Calculated properties

| Formula | Space group | Functional | Remark | Highest Γ-point phonon frequency [cm-1] |
|---|---|---|---|---|
| Ta5Ru | Cmmm | PBEsol | without LO-TO splitting | 201 |